First-principles data

MgPSe<sub>3</sub> (R-3) | TM | conduction-band effective mass: 0.61 m_e
SbB3N4 (Cm) | r2SCAN+rVV10 | conduction-band effective mass: 0.50 m_e
C<sub>5</sub>H<sub>5</sub>BrClN (Pca2<sub>1</sub>), at 1 GPa | r2SCAN | conduction-band effective mass: 2.93 m_e
Mg<sub>4</sub>Ge<sub>3</sub>Se<sub>5</sub>Te<sub>2</sub> (R3m) | mBEEF | conduction-band effective mass: 0.26 m_e
LaCuOSe (P4/nmm) | SCAN+rVV10 | conduction-band effective mass: 0.54 m_e
PoAsBr (P3m1) | TASK | conduction-band effective mass: 0.16 m_e
Cs<sub>2</sub>GeCl<sub>5</sub>Br (I4mm), -1.5% uniaxial strain along [001] | PBEsol | conduction-band effective mass: 0.54 m_e
C<sub>7</sub>H<sub>9</sub>NO<sub>2</sub>Se (P1) | rVV10 | conduction-band effective mass: 1.24 m_e
MgSnH<sub>6</sub> (R-3) | PBEsol | conduction-band effective mass: 0.26 m_e
MgAg<sub>2</sub>SnSe<sub>4</sub> (I-42m) | r2SCAN | conduction-band effective mass: 0.10 m_e
C6Cl4S4 (P21/c), -1.2% uniaxial strain along [001] | vdW-DF-cx | conduction-band effective mass: 1.68 m_e
AcLaTl<sub>2</sub>Te<sub>3</sub>Se (C2/m), -0.5% biaxial strain in the (001) plane | r2SCAN | conduction-band effective mass: 0.76 m_e
KMg<sub>4</sub>PAs<sub>2</sub> (P4/mmm) | LDA | conduction-band effective mass: 0.37 m_e
GaNF (C2/m) | LDA | conduction-band effective mass: 1.19 m_e
Ti<sub>2</sub>Au<sub>2</sub>AlIn (P-4m2) | MS1 (remark: doubtful) | conduction-band effective mass: 0.65 m_e
Zn<sub>4</sub>InAlO<sub>7</sub> (P6<sub>3</sub>/mmc), -2.4% uniaxial strain along [1-100], other dimensions held | r2SCAN | conduction-band effective mass: 0.27 m_e
Na<sub>3</sub>TeF (Pm-3m), +1% biaxial strain in the (001) plane | WC | conduction-band effective mass: 0.23 m_e
CsAuSe2 (P4/mbm), at 1.5 GPa | HSE06 | conduction-band effective mass: 0.50 m_e
BaZrPbO<sub>5</sub> (C2/c), +0.5% biaxial strain in the (100) plane | PBEsol | conduction-band effective mass: 0.35 m_e
C<sub>10</sub>H<sub>11</sub>NTe (P-1), at 4 GPa | HSE06+D3(BJ) | conduction-band effective mass: 2.15 m_e
YCoZn<sub>4</sub> (F-43m), at 2.5 GPa | r2SCAN | conduction-band effective mass: 0.75 m_e
C<sub>6</sub>HF<sub>5</sub>O (Cc) | rVV10 | conduction-band effective mass: 0.64 m_e
Ga<sub>2</sub>Te<sub>5</sub> (I4/m) | HSE06 | conduction-band effective mass: 0.20 m_e
AlCuS2 (R-3m), on the lattice of ScCuS2 | r2SCAN | conduction-band effective mass: 0.39 m_e [experimental value: unstrained AlCuS2 (I-42d): electron mass 0.12 m_e (single crystal, exciton reflectivity analysis)]
rhombohedral Gd<sub>6</sub>UO<sub>12</sub> | HISS (remark: doubtful) | conduction-band effective mass: 8.64 m_e
MnPtO<sub>3</sub> (R-3) | r2SCAN | conduction-band effective mass: 2.08 m_e
C<sub>3</sub>H<sub>20</sub>N<sub>4</sub>O<sub>10</sub> (Fmm2), at 1 GPa | vdW-DF3-opt2 | conduction-band effective mass: 0.66 m_e
WAlO4 (C2/m) | v2-sregTM (remark: doubtful) | conduction-band effective mass: 3.53 m_e
Cd<sub>2</sub>Zn<sub>2</sub>S<sub>3</sub>Se (P3m1) | GLLB-SC | conduction-band effective mass: 0.16 m_e
RbInI4O12 (C2), +1% biaxial strain in the (001) plane, other dimensions held | r2SCAN | conduction-band effective mass: 1.62 m_e
BaHSeI (P63mc), on the lattice of BaHSI | HSE06 | conduction-band effective mass: 0.69 m_e
TiSeO<sub>5</sub> (C2/c) | r2SCAN | conduction-band effective mass: 0.76 m_e